Calculated properties

Crystal	System	Functional	Remark	Estimated outward translational kinetic energy of emitted F3Si far from the surface, given a recoil of 4.881 eV [eV]	Estimated outward translational kinetic energy of emitted F3Si far from the surface, given a recoil of 5.061 eV [eV]	Estimated outward translational kinetic energy of emitted F3Si far from the surface, given a recoil of 5.85 eV [eV]	Estimated outward translational kinetic energy of emitted F3Si far from the surface, given a recoil of 9.109 eV [eV]	Estimated outward translational kinetic energy of emitted F3Si far from the surface, given a recoil of 9.764 eV [eV]
Si(111), with one H on each top Si atom, then modified (added HF: 2.6 per nm²)	recoil ejection of F from the surface, kick along the outward normal to the F atom, which has 1 F-Si bond to the surface and is outermost, 1.15 nm² cell at 0 K	r2SCAN molecular dynamics	not checked against measurements	0.16	0.26	0.53	1.13	1.27